La4PAsSb2 (space group P2/m); PET-OMat-S (machine-learned potential); lowest zone-center optical phonon frequency (negative if imaginary) 65.82 cm-1
AgCs2GaF6 (space group No. 164), with the lattice vectors of AgTl2GaF6; DFT (PBEsol); lowest zone-center optical phonon frequency (negative if imaginary) 41.09 cm-1; direction-averaged optical dielectric constant 2.460; n_avg (long-wavelength limit, mean over directions) 1.568; linear birefringence (e-ray index minus o-ray index) 0.039
HgGeF6 (space group No. 148); r2SCAN meta-GGA; lowest zone-center optical phonon frequency (negative if imaginary) 100.5 cm-1
Na2Ag2ThS4 (space group No. 12); r2SCAN meta-GGA; lowest zone-center optical phonon frequency (negative if imaginary) 42.15 cm-1; direction-averaged optical dielectric constant 5.236; n_avg (long-wavelength limit, mean over directions) 2.288